DFT results

formula	space group	case	theory	remark	result
Zr2Al2O7 (amorphous)	-	one He atom, at one cell's bottleneck, in a ring of 2 Al, 2 Zr and 4 O atoms, centred 1.34 Å from the nearest atom of the undisturbed glass, closest contact He to Al 1.83 Å, at the transition state	r²SCAN+rVV10	a learned potential made the glass; bonds of the glass change	Bader topological charge of He -0.06 e; maximum displacement d_max of any glass atom 0.85 angstrom; strain energy E_strain of the host glass 0.52 eV; residual strain energy after gas removal 0.15 eV
amorphous SiO2 of low density	-	one He atom, at one cell's bottleneck, in a ring of 9 Si and 9 O atoms, centred 2.69 Å from the nearest atom of the undisturbed glass, closest contact He to O 2.71 Å, at the transition state	r²SCAN+rVV10	the glass is a bond-switching model	Bader topological charge of He -0.01 e; maximum displacement d_max of any glass atom 0.03 angstrom; strain energy E_strain of the host glass 0.00 eV
Si3N4 (amorphous)	-	one He atom, at rest in the lowest-energy site of one cell, centered 2.38 Å from the nearest atom of the pristine glass, shortest contact He–N 2.43 Å	r²SCAN+rVV10	a learned potential made the glass	Bader topological charge of He -0.04 e; maximum displacement d_max of any glass atom 0.05 angstrom; strain energy E_strain of the host glass 0.01 eV
hexagonal AlN	P63mc	helium interstitial at the I_1 intrinsic stacking fault on the (0001) plane, net charge 0 e	r²SCAN	-	Bader charge on He at the most stable fault site -0.12 e; nearest-neighbour distance of He at the lowest-energy site in the fault 1.912 angstrom; net atomic charge of He from Bader analysis, far from the fault -0.11 e; nearest-neighbor distance of He far from the fault 1.993 angstrom; relaxation volume far from the fault 3.1 Å³